{"compound": "Y4AsSe3", "space_group": "Pm-3m, cubic", "system": "Te substituting for Se, sublattice concentration 1/12", "method": "PBEsol", "energy of substitution [eV]": 1.22}